* BaPdSb in P63/mmc: r2SCAN ρ 6.69 g cm⁻³, decomposition energy ΔEd (compound minus competing phases) -31 meV per atom, cohesive energy per atom 3.91 eV atom⁻¹, density of states at the Fermi level 0.71 per eV per atom
* RbCuSe in P63/mmc: r2SCAN ρ 4.84 g cm⁻³, decomposition energy ΔEd (compound minus competing phases) 45 meV per atom, cohesive energy per atom 3.17 eV atom⁻¹
* Ga₃Zr in #139, (001) surface plane: r2SCAN surface energy γ 1.61 J/m2
* Mo₃TaS₆ in #6: r2SCAN heat of formation -0.93 eV atom⁻¹